an O dangling bond (backed by one Si) with added H near the interface of SiO2 on the polar faces of 4H-SiC, 3.3 Å into the amorphous SiO2 from interface 1, the Si face, (0001), of 4H-SiC against SiO2 by DFT-HSE06 (remark: one site in one model) => net magnetic moment (spin only) in charge state 0 0.00 μ_B